DFT results

Within r²SCAN, CaAu4Ge (Pmma) is found to have a volume of 20.0 Å³/atom.